{"compound": "TlSmS2", "space_group": "R-3m, #166", "system": "(11-20) surface, 6.1 Å film", "method": "GGA-PBEsol", "electronic density of states near the Fermi level (within about 0.2 eV) [states/eV per atom]": 2.329, "spin polarisation of the electronic states near the Fermi level [%]": 91.12, "maximum atom-resolved spin moment [μB]": 5.436}
{"compound": "Ca2SiO4", "space_group": "C2/c", "system": "(001) surface, 11.9 Å film", "method": "GGA-PBEsol", "ionization potential (IP) [eV]": 6.61}